{"formula": "amorphous Si36N22C28H54 (SiCN:H, [H] = 39 at.%)", "case": "reaction Si-C + NH3 → Si-NH2 + H-C of one molecule with one Si-C bond, lowest found in a search over such bonds", "xc": "PBE0-D3(BJ) on r2SCAN+rVV10 geometries", "remark": "the same calculation in r2SCAN+rVV10 missed its lab check on reaction energies; the glass is a bond-switching model", "reaction energy (from the free gas and the empty glass, negative if favourable) [eV]": -1.52}
{"formula": "La-substituted polar orthorhombic HfO2 with La on 6.25% of cation sites and 1.56% of the O sites vacant to compensate it", "case": "(001) film at +2% biaxial strain, one quasi-random Hf30La2O63 cell, single domain, axis 1 the long one and 3 along the polarization as counted from fluorite", "xc": "r²SCAN", "remark": "not checked against measurements", "piezoelectric constant e33 [C/m²]": -2.29, "piezoelectric constant e31 [C/m²]": -4.07, "piezoelectric constant e32 [C/m²]": -2.23, "piezoelectric constant e15 [C/m²]": -0.94, "piezoelectric constant e24 [C/m²]": 0.21}